orthorhombic Cs₂HfSe₃ (Cmcm), (1 0 0)-oriented surface by r²SCAN+rVV10 => surface energy per unit area 0.3 J/m²
β-HfMo2O8 (C2/c) by r²SCAN+rVV10 => calculated density 5.91 g/cm3, signed distance to the hull of all other phases (positive above) -4 meV/atom, atomisation energy per atom 6.35 eV per atom
cubic DyTl (Pm3̄m), (2 2 1)-oriented surface by r²SCAN => surface energy per unit area 0.9 J/m²
chalcopyrite CuGaS₂ by r²SCAN => electronic contribution to the dielectric constant from r2SCAN 7.39 [experiment: electronic permittivity 6.15 (298 K)]
rhombohedral Pt₅Cu₃ (R3̄m), sulfur interstitial by r²SCAN => volume change on inserting one S atom 14.8 Å³, change in total magnetic moment of the cell on adding one S atom 0.00 Bohr magnetons
orthorhombic BaSbTe₃ (P2₁2₁2₁) by a search for surface states (r²SCAN+rVV10) (remark: may differ on a face or cut of like energy; a narrow gap among heavy atoms, without spin-orbit coupling) => computed combined extension of occupied and unoccupied surface states into the gap 0.48 eV
BaLa3Te4 (Cmmm) by r²SCAN+rVV10 => elongation of the Wulff shape 1.02, equilibrium crystal shape (ECS) flatness 1.013, mean surface energy of the equilibrium morphology 0.54 J/m², formation energy at a particle size of 5 nm -1.698 eV per atom, sphericity (Wulff construction) 0.81
monoclinic Zr₂CoSi₂ (C2/m), (0 0 1)-oriented surface, slab: large by RPBE => hydrogen adsorption energy calculated with the RPBE functional -0.82 eV
cubic Ba₄Sb₃ (I4̄3d) by r²SCAN+rVV10 => modulus of elasticity in shear 15 GPa, modulus of elasticity 39 GPa
trigonal Pr₃SeS₂ (P3̄m1) by r²SCAN+rVV10 => bulk modulus B_0 88 GPa
hexagonal YNi₃Sn₂ (P6̄2m) by r²SCAN => bulk modulus B_0 117 GPa
Mo20ZnB11 (P422), no spin by r²SCAN => calculated density 9.11 g/cm3, atomisation energy per atom 6.03 eV per atom, DOS(E_F) 0.483 per eV per atom
tetragonal ZrMoN (P4/nmm) by the RPA on formation and cohesion (on r²SCAN's orbitals) => cohesive energy in the random-phase approximation 6.89 eV per atom
trigonal BaPt₂O₆ (P3̄1m) by r²SCAN => maximum local moment m_max 0.31 Bohr magnetons, net magnetization 0.00 T, unsigned degree of spin polarisation at E_F 0.00 %, energy by which FM order is favored over the best competing order -6 meV per magnetic atom
orthorhombic W₂₃ReN₄₈ (C222) by r²SCAN => calculated density 5.66 g/cm3, signed distance to the hull of all other phases (positive above) 176 meV/atom, atomisation energy per atom 6.12 eV per atom, DOS(E_F) 0.09 per eV per atom
tetragonal RbAlTe₂ (I4/mcm) by r²SCAN+rVV10 => cell volume per atom 34 Å3/atom
cubic CdSe (Fm3̄m) by r²SCAN => modulus of elasticity in shear 34 GPa, modulus of elasticity 87 GPa [experiment: CdSe (P63mc): shear modulus 15.3 GPa, Young's modulus 42 GPa]
Ti5Se4 (I4/m) by r²SCAN (remark: the magnetic order is undecided) => total magnetic moment per atom 0.0 μ_B/atom
rhombohedral HoFeI (R3̄m), (0001)-oriented surface by r²SCAN+rVV10 => WF 4.7 eV
cubic Laves phase PrPt₂ by r²SCAN => modulus of elasticity in shear 72 GPa, modulus of elasticity 189 GPa
monoclinic Ge₂Nb₂O₇ (P2₁) by r²SCAN => E_form -2.2 eV per atom
NaGeNbO5 (P21/c) by HSE06 => computed direct gap E_g^dir 4.87 eV, computed E_gap with SO coupling 4.87 eV
orthorhombic KLuZnSe₃ (Cmcm) by r²SCAN+U ΔSCF, scaled to measurement => estimated lowest 4f→5d absorption energy of Ce³⁺ 2.77 eV
NiAl3 (Pnma) by r²SCAN => bulk modulus B_0 126 GPa